{"formula": "Mn₄V₃SrO₁₂", "sg": "R-3", "xc": "PBE+U", "atomic volume [Å³/atom]": 10.9}
{"formula": "Pt₂SnHfSe₈", "sg": "P2/m", "xc": "rev-vdW-DF2", "atomic volume [Å³/atom]": 23.5}
{"formula": "VGaO₄", "sg": "Cmmm", "xc": "DFT-LDA", "atomic volume [Å³/atom]": 9.7}
{"formula": "Co₄P₄Se₃S", "sg": "R3", "case": "+1% biaxial strain parallel to (11-20)", "xc": "HSE06 hybrid DFT", "atomic volume [Å³/atom]": 14.2}
{"formula": "Co2FeSi", "sg": "Fm-3m", "case": "+1.5% uniaxial strain along [111]", "xc": "PET-OMat-S (machine-learned potential)", "atomic volume [Å³/atom]": 11.2}
{"formula": "NbTaCs₆S₈", "sg": "P-43m", "xc": "DFT (PBEsol)", "atomic volume [Å³/atom]": 35.9}
{"formula": "K5H4Br", "sg": "R-3m", "xc": "DFT-LDA", "atomic volume [Å³/atom]": 22.6}
{"formula": "Al₂Li₃La", "sg": "P6/mmm", "case": "-0.5% [11-20] uniaxial strain", "xc": "SOGGA", "atomic volume [Å³/atom]": 20.4}